Calculated properties

zincblende GaSb, neutral V_{Ga}, 32-atom cell | vdW-DF-cx | theoretical electronic gap between occupied and empty levels: 0.000 eV
MgCdSSe (P3m1, #156), Cu_{Mg}, 1 in 9 | r2SCAN (remark: doubtful: it includes the strain energy of another functional's geometry) | energy of substitution: 3.4 eV
Cr2In (I4/mmm, #139), (110) facet, 6.4 Å film | r2SCAN | surface energy per unit area: 1.6 J m-2
TiSiN2O (Cc), (010) surface, 11.6 Å film | r2SCAN | theoretical E_gap: 2.2 eV